Calculations on a rhodium-for-tellurium substitution (3-fold site) in GeAs2Te4 (No. 166) (1 in 16) with SOGGA (remark: doubtful: it includes the strain energy of another functional's geometry) yield a substitution energy of -0.04 eV.